Calculated properties

r²SCAN predicts that Mg2Pd2Al [Immm] has a cell volume per atom of 17 Å³ per atom.